Calculated properties

tetragonal CdIn₂O₆Si [P4/mmm], external pressure of 16 GPa | DFT (LDA) | near-Fermi-level density of states (DOS, window half-width ≈ 0.2 eV) 0.207 states/eV per atom
tetragonal INdO [P4/nmm], external pressure of 8 GPa | PBE+D3(BJ) | atomic volume 20.1 Å^3/atom
tetragonal Pb₂Pd [I4/mcm], (001)-plane biaxial strain: -0.5% | DFT (r2SCAN) | a 6.910 angstrom | lattice constant c 5.928 angstrom | mass density 12.22 g/cc | mean nearest-neighbour distance 2.974 angstrom | shortest Pd–neighbor distance in the first coordination shell 2.964 angstrom | longest Pd bond length in the first coordination shell 2.979 angstrom; vs experimental value: unstrained Pb2Pd (CuAl2 type, I4/mcm): a = 6.849, c = 5.833 Å (X-ray diffraction)
monoclinic C₅Nb₆, uniaxial strain ∥ [100]: +2.4% | DFT (PBE) | longest C bond length in the first coordination shell 2.312 angstrom | average lateral strain -0.526 %